DFT results

Hg3ZnS4 [Amm2, #38] / SOGGA11 / cell volume per atom 27 Å^3/atom
K2AgBr7 [I4/mmm, #139] / DFT (r2SCAN) / calculated lowest direct bandgap 0.625 eV
CdGd3O [R-3m] / PBEsol+U / average DOS within approximately ±0.4 eV of the Fermi level 0.624 states/eV per atom / largest local magnetic moment (spin contribution) 6.995 Bohr magnetons
NaCdPbSb [F-43m, #216] / DFT (LDA) / cell volume per atom 26 Å^3/atom
Lu3Ru2Pt [P4/mmm] / OFR2 (remark: doubtful: it includes the strain energy of another functional's geometry) / formation energy from the elements -0.7 eV/atom
WSSe [P3m1, #156], under biaxial strain of +0.75% in the (0001) plane / PET-OMat-S+D3(BJ) (machine-learned potential) / total energy per atom referenced to zero strain 1.483 meV per atom / average of the two in-plane principal stresses (tension taken as positive) 1.741 GPa
MgNi8 [I4/mmm, #139], FM / N12 / average DOS within approximately ±0.4 eV of the Fermi level 1.562 states/eV per atom / spin polarisation near the Fermi level -42.09 % / largest local magnetic moment (spin contribution) 0.440 Bohr magnetons
Au4SnSb [P4mm, #99] / DFT (r2SCAN) / calculated band-gap energy 0.0 eV
LiAcFeH6 [P3m1], -1.5% uniaxial strain along [0001], other dimensions held / HSE06+BSE / lowest direct exciton binding energy 0.641 eV
Sc2BC2 [I4/mmm], +0.75% biaxial strain in the (001) plane / DFT-PBEsol / average DOS within approximately ±0.2 eV of the Fermi level 0.372 states/eV per atom / total energy per atom referenced to zero strain 1.440 meV per atom / average of the two in-plane principal stresses (tension taken as positive) 2.712 GPa
Ca2HfNb3Ir4 [C222, #21], pressure: 4 GPa / MGGAC / average DOS within approximately ±0.2 eV of the Fermi level 0.357 states/eV per atom
CaS2O7 [P-1] / HSE06+BSE / lowest direct exciton binding energy 2.736 eV / energy of the lowest optically active exciton 6.035 eV / index of refraction at 589 nm (excitons included) 1.553